DFT results

| Compound | Symmetry | Theory | B0 [GPa] | experiment |
|---|---|---|---|---|
| GeS2 | I-42d | DFT (r2SCAN) | 24 | GeS2 (amorphous): bulk modulus 13.5 GPa |